We ran a mean-field microkinetic model on RPBE//rev-vdW-DF2 (worse than guessing on published processes) on thermal ALD of RhAl on Al/Rh-terminated RhAl(110) from [RhCl(PF3)2]2, then Al(N(CH3)2)3, then H2 (doses: 10 Pa for 2 s then 100 Pa for 10 s then 100 Pa for 10 s, with 5 s purges) (remark: this model missed its lab check; growth from the precursor alone may be false; self-limited growth, off the film's composition) and found that its net Al growth per cycle (300 °C) is 0.55 atoms/nm² and its net Rh growth per cycle (300 °C) is 14 atoms/nm².
When thermal ALD of TiAl on Al-terminated γ-TiAl(110) from TiCpCl3, then AlH3(N(CH3)3) (doses: 10 Pa for 2 s then 100 Pa for 10 s, with 5 s purges) is calculated with a mean-field microkinetic model on rev-vdW-DF2 (worse than guessing on published processes) (remark: this model missed its lab check; the model has no sink for the precursor's carbon, so any that stays limits growth; the cycles deposit an excess of the co-reactant's metal; the co-reactant alone keeps depositing its own metal), the net Al growth per cycle (200 °C) is 1.2 atoms/nm², the net Ti growth per cycle (200 °C) is 0.00 atoms/nm², the net Al growth per cycle (300 °C) is 200 atoms/nm², the net Ti growth per cycle (300 °C) is 0.00 atoms/nm², the net Al growth per cycle (400 °C) is 7200 atoms/nm² and the net Ti growth per cycle (400 °C) is 0.00 atoms/nm².
We ran a mean-field microkinetic model on rev-vdW-DF2 (worse than guessing on published processes) on the thermal ALD cycle Ru(acac)3 → Al(CH3)2Cl → H2 for RuAl on the Al-terminated (100) face of RuAl (doses: 10 Pa for 2 s then 100 Pa for 10 s then 100 Pa for 10 s, with 5 s purges, acac: acetylacetonate) (remark: this model missed its lab check; the model has no sink for the precursor's carbon, so any that stays limits growth; saturation is unsure, as dense layers rebuild the surface; no growth of RuAl, with solid Al2O3 favoured; that may be false, as this functional puts deposition too far uphill; not yet steady) and found that its net Al growth per cycle (200 °C) is 0.068 atoms/nm², its net Ru growth per cycle (200 °C) is 0.016 atoms/nm², its net Al growth per cycle (300 °C) is 0.011 atoms/nm² and its net Ru growth per cycle (300 °C) is 0.00 atoms/nm².
We ran a mean-field microkinetic model on r2SCAN+rVV10//rev-vdW-DF2 (worse than guessing on published processes) on AB-type thermal CoAl ALD on Al/Co-terminated CoAl(110) with CoH(PF3)4 as pulse A and AlH3(N(CH3)3) as pulse B (doses: 10 Pa for 2 s then 100 Pa for 10 s, with 5 s purges) (remark: this model missed its lab check; growth from the precursor alone may be false; the slab's lower magnetic state isn't used; the cycles deposit an excess of the co-reactant's metal, with solid C favoured; the co-reactant alone keeps depositing its own metal) and found that its net Al growth per cycle (400 °C) is 360000 atoms/nm² and its net Co growth per cycle (400 °C) is 0.023 atoms/nm².
We ran a mean-field microkinetic model on RPBE//rev-vdW-DF2 (worse than guessing on published processes) on thermal ALD of Al3Sc on Al/Sc-terminated Al3Sc(111) from Sc(acac)3, then Al(CH3CH(CH2)CH3)3 (doses: 10 Pa for 2 s then 100 Pa for 10 s, with 5 s purges, acac: acetylacetonate) (remark: this model missed its lab check; the model has no sink for the precursor's carbon, so any that stays limits growth; no growth of Al3Sc; that may be false, as this functional puts deposition too far uphill) and found that its net Al growth per cycle (400 °C) is 0.00 atoms/nm² and its net Sc growth per cycle (400 °C) is 0.00 atoms/nm².
We ran a mean-field microkinetic model on r2SCAN+rVV10//rev-vdW-DF2 (worse than guessing on published processes) on thermal ALD of NiAl on Al/Ni-terminated NiAl(110) from Ni(tmeda)Cl2, then Al(C2H5)3 (doses: 10 Pa for 2 s then 100 Pa for 10 s, with 5 s purges, tmeda: tetramethylethylenediamine) (remark: this model missed its lab check; the model has no sink for the precursor's carbon, so any that stays limits growth; the precursor may be bound too weakly, as this method favours another spin; no growth of NiAl, with solid C favoured; that may be false, as this functional puts deposition too far uphill; not yet steady) and found that its net Al growth per cycle (300 °C) is 0.012 atoms/nm² and its net Ni growth per cycle (300 °C) is 0.00 atoms/nm².
We ran a mean-field microkinetic model on rev-vdW-DF2 (worse than guessing on published processes) on thermal ALD of CuAl2 on Al-terminated θ-CuAl2(001) from Cu(hfac)(vtms), then AlH3(N(CH3)3) (doses: 10 Pa for 2 s then 100 Pa for 10 s, with 5 s purges, hfac: hexafluoroacetylacetonate, vtms: vinyltrimethylsilane, SiC5H12) (remark: this model missed its lab check; the model has no sink for the precursor's carbon, so any that stays limits growth; some by-products' volatility is assumed; saturation is unsure, as dense layers rebuild the surface; the cycles deposit an excess of the co-reactant's metal, with solid Al2O3 favoured; the co-reactant alone keeps depositing its own metal) and found that its net Al growth per cycle (400 °C) is 1e+07 atoms/nm² and its net Cu growth per cycle (400 °C) is 0.013 atoms/nm².
When thermal atomic layer deposition of Al3Ta from sequential pulses of TaI5, Al(N(CH3)2)3 and H2 on the Al-terminated Al3Ta(110) surface (doses: 10 Pa for 2 s then 100 Pa for 10 s then 100 Pa for 10 s, with 5 s purges) is calculated with a mean-field microkinetic model on RPBE//rev-vdW-DF2 (worse than guessing on published processes) (remark: this model missed its lab check; growth from the precursor alone may be false; some by-products' volatility is assumed; saturation is unsure, as dense layers rebuild the surface; self-limited growth, off the film's composition; the amount may depend on the film's assumed reach), the net Al growth per cycle (300 °C) is 1.0 atoms/nm² and the net Ta growth per cycle (300 °C) is 2.1 atoms/nm².
We ran a mean-field microkinetic model on RPBE//rev-vdW-DF2 (worse than guessing on published processes) on thermal ALD, film: Al3Ti, starting surface: Al3Ti(110), Al-terminated, pulse sequence: Ti(C6H6)2, Al(C2H5)3 (doses: 10 Pa for 2 s then 100 Pa for 10 s, with 5 s purges) (remark: this model missed its lab check; the model has no sink for the precursor's carbon, so any that stays limits growth; saturation is unsure, as dense layers rebuild the surface; no growth of Al3Ti, with solid TiC favoured; that may be false, as this functional puts deposition too far uphill) and found that its net Al growth per cycle (100 °C) is 0.00 atoms/nm² and its net Ti growth per cycle (100 °C) is 0.00 atoms/nm².
We ran a mean-field microkinetic model on RPBE//rev-vdW-DF2 (worse than guessing on published processes) on thermal ALD of IrAl on Al/Ir-terminated IrAl(110) from Ir(C2H4)2Cp, then AlH(CH3)2 (doses: 10 Pa for 2 s then 100 Pa for 10 s, with 5 s purges) (remark: this model missed its lab check; the model has no sink for the precursor's carbon, so any that stays limits growth; the cycles deposit an excess of the co-reactant's metal, with solid C favoured; the co-reactant alone keeps depositing its own metal) and found that its net Al growth per cycle (400 °C) is 1.2 atoms/nm² and its net Ir growth per cycle (400 °C) is 0.00 atoms/nm².